Calculated properties

[r²SCAN+U] monoclinic NiLi₄SbO₆ in #5: hole mass (at 8° from [10−1]) = 10 m_e, hole mass (at 8° from [101]) = 13 m_e, hole mass (along b) = 23 m_e
[DFT (r2SCAN)] Sr2AgF6 in P-1: hole mass (at 22° from a) = 12 m_e, hole mass (at 17° from b) = 38 m_e